Calculated properties

[PBEsol] Ir2CuZn (space group P4mm, tetragonal): bulk elastic modulus = 220 GPa